Simulation summary

Q: What does DFT (PBE) give for orthorhombic LiO₆RbTa₂ (space group No. 38)?
A: The electron band mass is 0.51 m_e.

Task: estimate the DFT (PBEsol) result for triclinic ordered Sn₀.₀₆₂₅Ge₀.₃₁₂₅Si₀.₆₂₅ (space group No. 1) (remark: doubtful).
Answer: electron band mass 0.26 m_e

Task: estimate the DFT-LDA result for tetragonal MgS₂Sn (space group No. 129).
Answer: electron band mass 0.58 m_e

Task: estimate the optB88-vdW result for cubic sodium bromide (space group No. 225) (with the lattice vectors of AgBr).
Answer: electron band mass 0.31 m_e